Calculated properties

| formula | space group | case | theory | remark | result |
|---|---|---|---|---|---|
| a-InGaZnO (In:Ga:Zn = 1:4:1) | - | Ga atom (bonded to 5 O; 3.77 Å from the defect) at an O vacancy (charge +2; the missing O was bonded to 2 Ga and 1 Zn; nearest metals Ga at 1.6 Å, Ga at 2.4 Å, Zn at 2.7 Å, Ga at 3.0 Å and Ga at 3.5 Å) | r²SCAN | not checked against measurements; a learned potential made the glass; includes a lasting rearrangement of the glass; without the cell's charged background, about 0.2 eV higher per unit of positive charge; with the core hole its sign may differ | initial-state Ga 1s binding-energy shift (relative to its element's mean in the defect-free film) 0.60 eV; initial-state Ga 1s binding-energy shift (relative to the same atom without the defect) 0.35 eV |
| hydroxylated α-Al2O3(0001) surface with 15.3 bridging OH groups per nm² | - | N atom (in C4H12N2Sb; bonded to 2 C and Sb; accepting an H bond from O; one of 2 alike) of the adsorbed product of the step O-H* + Sb(NMe2)3 → O-Sb(NMe2)2* + HNMe2, at a coverage of 0.73/nm² | HSE06 ΔSCF on r²SCAN+rVV10 geometries | its lab check passed, but had no case like this; the product may have lower forms; less sure, as electrons probably drifted into a level that the hole pulls down | core-level N 1s binding energy (from the vacuum level of the adsorbate-free surface, calibrated to one measured line) 402.59 eV |
| cubic C1 Zr1 | Fm-3m, no. 225 | rhodium diffusing by the vacancy mechanism, substituting for Zr, as a complex with a vacant Zr site | optB86b-vdW on r²SCAN geometries | not checked against measurements; a lower path may be missing; activation energies built on it missed their lab check | migration barrier (in all three dimensions) 5.64 eV; top of the highest hop in which the guest moves (above the lowest guest-vacancy pair) 5.10 eV |
| Br at the Σ5 (310)[001] symmetric tilt grain boundary in fcc Cu | - | one solute atom per 0.81 nm² | GGA-PBEsol | only its sign in r2SCAN was checked against measurements | Rice-Wang change in the work of separation per solute atom (negative if embrittling) (solute at its most stable site on either fracture surface) -3.14 eV |
| clean Al(111) surface | - | O atom (in CO; bonded to C) of the adsorbed product of the step W(CO)6 → W(CO)5* + CO*, at a coverage of 0.91/nm² | RPBE ΔSCF on r²SCAN+rVV10 geometries | its lab check passed, but had no case like this; the product may have lower forms | core-level O 1s binding energy (from the Fermi level, calibrated to one measured line) 532.58 eV |
| gaseous Ru(PF3)4 | - | name: tetrakis(trifluorophosphine)ruthenium | G0W0@ωB97X-D3(BJ)//ωB97X-D3(BJ) | not checked against measurements | binding energy of occupied level 7 (counted from the highest, with levels of like energy grouped) 13.9 eV; binding energy of occupied level 8 (counted from the highest, with levels of like energy grouped) 14.8 eV; binding energy of occupied level 9 (counted from the highest, with levels of like energy grouped) 15.7 eV; binding energy of occupied level 10 (counted from the highest, with levels of like energy grouped) 16.2 eV; binding energy of occupied level 11 (counted from the highest, with levels of like energy grouped) 16.8 eV; binding energy of occupied level 12 (counted from the highest, with levels of like energy grouped) 17.3 eV |
| aqueous-phase oxidative attack of H2O2 on the Ge–Ge bond of a GeH2(GeH3)-GeH3 cluster representing germanium | - | 1 extra explicit H2O, etchant concentration 1 mol/L, one-step oxidative route | ωB97M-V/SMD//B3LYP-D4 | this method missed its lab check | Gibbs energy of the reactant complex relative to the separated reactants (25 °C) 29.2 kJ/mol; Gibbs energy of the transition state relative to the separated reactants (2 Ge-O bonds form, Ge-Ge breaks and O-O breaks, 25 °C) 181.5 kJ/mol; Gibbs energy of the product complex relative to the separated reactants (25 °C) -328.3 kJ/mol |
| Ta2O5 (amorphous, 4.7 surface OH per nm²) | - | C atom (in C9H21O3Ti; bonded to 3 H and C; one of 6 alike) of the adsorbed product of the step O-H* + Ti(OiPr)4 → O-Ti(OiPr)3* + iPrOH, at a coverage of 0.79/nm² | HSE06 ΔSCF on r²SCAN+rVV10 geometries | not checked against measurements; one small patch, and a learned potential made the glass; the surface is metastable, as it has a lower form; the product may have lower forms | core-level C 1s binding-energy shift (relative to C bonded to 3 H and C in gaseous Ti(OiPr)4) -0.71 eV |
| (100) germanium with a 2×1 dimer reconstruction and every dimer atom singly H-terminated | - | etch step (*Ge)2GeF2 + HF(g) + NH3(g) → (*Ge)GeF3 + *GeH + NH3(g) (HF breaking the Ge-Ge back bond, with NH3 as the proton's relay; once the site has reacted with 1 HF), 1.28 nm² slab model | r²SCAN+rVV10 | this method missed its lab check on barriers | activation barrier (from the adsorbed state) 1.46 eV; transition-state energy (relative to the separated reactants) 0.21 eV; reverse barrier (from the adsorbed products) 0.66 eV |
| amorphous In-Ga-Zn oxide (In:Ga:Zn = 5:1:3) | - | O atom (neighbours Zn at 1.93 Å (which has 4 O), In at 2.15 Å (6 O), In at 2.17 Å (5 O), In at 2.22 Å (5 O)), defect-free, quenched sample 2, 1 eV broadening, energy scale calibrated to ZnO's measured peak | r²SCAN with half a core hole | not checked against measurements; a learned potential made the glass | peak cross-section of the O K-edge absorption (1st of 3 peaks) 0.86 Mb; peak cross-section of the O K-edge absorption (2nd of 3 peaks) 0.95 Mb; peak cross-section of the O K-edge absorption (3rd of 3 peaks) 1.17 Mb |
| tetragonal Al3 Ru2 | I4/mmm, no. 139 | calcium diffusing by the vacancy mechanism, substituting for Al, as a complex with a vacant Al site | optB86b-vdW on r²SCAN geometries | the same calculation in r2SCAN missed its lab check; an upper bound | activation energy of diffusion at a fixed vacancy concentration 0.98 eV |
| bare monoclinic ZrO2(001) | - | reacted SiMe3Cl (split into C3H9Si (on O) and Cl (on Zr)), coverage 0.93 per nm² | r²SCAN on r²SCAN+rVV10 geometries | the surface is metastable, as it has a lower form; other products may be lower | shift of the vacuum level by the adsorbate (relative to the adsorbate-free surface) -0.18 eV |